DFT results

Calculations on MgMo2O4 (space group No. 227) (bands: r2scan) with constrained RPA (on r2SCAN's bands without spin) yield a partially screened Coulomb interaction U of the frontier d bands (cRPA) of 3.7 eV, a cRPA Hund's coupling J for the frontier d bands of 0.36 eV, a cRPA U/W ratio of the frontier d bands of 1.16 and a ratio of the intersite electron-transfer energy cost to the hopping-induced orbital broadening of 1.40.